{"formula": "TlMgF5", "sg": "C2/c", "xc": "HSE", "computed E_gap [eV]": 5.24}
{"formula": "Sc2O2S", "sg": "P6_3/mmc", "xc": "GW (G0W0 from r2SCAN)", "computed E_gap [eV]": 3.87}
{"formula": "C16H11N3O2", "sg": "P-1", "xc": "r2SCAN+rVV10", "computed E_gap [eV]": 1.10}
{"formula": "Sc6Ni16Al7", "sg": "Fm-3m", "xc": "r²SCAN", "computed E_gap [eV]": 0.00}